Sr<sub>2</sub>Ag<sub>4</sub>SbAs<sub>3</sub> (P-4m2, tetragonal) / DFT (r2SCAN) / λ at the reflectance dip 600 nm / reflectance at the dip minimum 31 %
B2 ScPd / DFT (r2SCAN) / λ at the reflectance dip 440 nm / reflectance at the dip minimum 19 %
ScTi<sub>3</sub>Rh<sub>4</sub> (P4/mmm, tetragonal) / DFT (r2SCAN) / λ at the reflectance dip 520 nm / reflectance at the dip minimum 43 %
VRuIrGa (F-43m, cubic) / DFT (r2SCAN) / λ at the reflectance dip 460 nm / reflectance at the dip minimum 53 %
Y<sub>4</sub>Pt<sub>5</sub>Zn (C2/m, monoclinic) / DFT (r2SCAN) / λ at the reflectance dip 580 nm / reflectance at the dip minimum 45 %
CaNiAg (Imma, orthorhombic) / DFT (r2SCAN) / λ at the reflectance dip 650 nm / reflectance at the dip minimum 57 %
BaAu<sub>4</sub>Si<sub>2</sub> (Cmmm, orthorhombic) / DFT (r2SCAN) / λ at the reflectance dip 700 nm / reflectance at the dip minimum 49 %
Co<sub>2</sub>CrGa (P4/mmm, tetragonal) / DFT (r2SCAN) / λ at the reflectance dip 740 nm / reflectance at the dip minimum 49 %
Ca<sub>2</sub>Ni<sub>3</sub>AgSb<sub>4</sub> (P-4m2, tetragonal) / DFT (r2SCAN) / λ at the reflectance dip 550 nm / reflectance at the dip minimum 29 %
SrLaBi (P4/nmm) / r2SCAN+rVV10 / λ at the reflectance dip 540 nm / reflectance at the dip minimum 33 %
MgAuZnGa (R3m, rhombohedral) / DFT (r2SCAN) / λ at the reflectance dip 470 nm / reflectance at the dip minimum 56 %
Sr2CaAu (Cmcm) / DFT (r2SCAN) / λ at the reflectance dip 740 nm / reflectance at the dip minimum 64 %
MgScSe<sub>2</sub> (R-3m, rhombohedral) / DFT (r2SCAN) / λ at the reflectance dip 630 nm / reflectance at the dip minimum 10 %
ZnAuTe<sub>2</sub> (I-42d, tetragonal) / r2SCAN+rVV10 / λ at the reflectance dip 620 nm / reflectance at the dip minimum 5 %
SrScAs (P4/nmm, tetragonal) / r2SCAN+rVV10 / λ at the reflectance dip 620 nm / reflectance at the dip minimum 19 %
FePd2Ag (P4/mmm) / DFT (r2SCAN) / λ at the reflectance dip 660 nm / reflectance at the dip minimum 54 %